r²SCAN+rVV10 run on polar orthorhombic (Pca21) HfO2 with Lu on 12.5% of the cation sites and compensating vacancies on 3.12% of the O sites, zero pressure, one Hf28Lu4O62 SQS finished: effective coordination number of Lu = 6.7, mean bond length of Lu = 2.248 Å, effective coordination number of Hf = 6.5, mean bond length of Hf = 2.123 Å, effective coordination number of O = 3.4, mean bond length of O = 2.134 Å
r²SCAN+rVV10 run on lutetium-doped tetragonal Hf0.5Zr0.5O2 (space group P42/nmc) with Lu on 6.25% of its cation sites and compensating vacancies on 1.56% of its O sites, zero pressure, one Hf15Zr15Lu2O63 SQS finished: effective coordination number of Lu = 7.6, mean bond length of Lu = 2.281 Å, effective coordination number of Hf = 6.6, mean bond length of Hf = 2.138 Å, effective coordination number of Zr = 6.9, mean bond length of Zr = 2.161 Å